Crystal; System; Theory; Remark; Result
clean Rh(111); "surface Rh atom (bonded to 9 Rh, and to O of the adsorbate; 0.1 Å above the adsorbate-free surface's top heavy atom; one of 2 alike) beside intact adsorbed RuO4, adsorbate coverage of 1.01 per nm²"; r2SCAN ΔSCF on r2SCAN+rVV10 geometries; "its lab check passed, but had no case like this; partly dissociated, with a bond stretched by over 18%; at best metastable, as a reacted form is lower"; "core-level Rh 3d5/2 binding energy (from the Fermi level, calibrated to one measured line) 307.21 eV; core-level Rh 3d5/2 binding-energy shift (relative to the substrate's own line) -0.01 eV; initial-state part of the Rh 3d5/2 shift (relative to the substrate's own line) -0.08 eV; final-state (screening) part of the Rh 3d5/2 shift (relative to the substrate's own line) 0.07 eV"
Pt(111) with 0.9 F per nm² on its terrace; etch step *PtF + *F → PtF2(g) (the Pt is an adatom, and takes F from the terrace), 1.07 nm² cell; r2SCAN+rVV10; "its electronic state is in doubt; the open-shell product is less sure"; zero-point correction to the reaction energy (to the separated products) 0.00 eV
an isolated pair of neutral Nb and Re atoms; lowest electronic state found, classical scattering by the repulsive part of the potential, by centre-of-mass energy; scalar-relativistic LDA; not checked against measurements; "momentum-transfer cross section (at 100 eV) 4.60 Å²; momentum-transfer cross section (at 300 eV) 3.18 Å²; momentum-transfer cross section (at 1000 eV) 1.91 Å²; momentum-transfer cross section (at 3000 eV) 1.07 Å²"
reaction Ru(CH3CH)Cp(CO)2* → RuCp(CO)2* + CH3CH* on Ru(10-11); -; optB88-vdW//rev-vdW-DF2; this method puts whole depositions too far uphill; reaction energy (each species adsorbed separately) -0.51 eV